{"compound": "Cl-exposed Si(001) with incorporated Sn at Δμ_Cl = −0.45 eV", "method": "LDA", "surface energy γ [J/m2]": 0.798, "mean surface stress [N/m]": 0.486, "distance to the nearest phase boundary [eV]": 0.57, "seg. energy [eV]": -0.0952}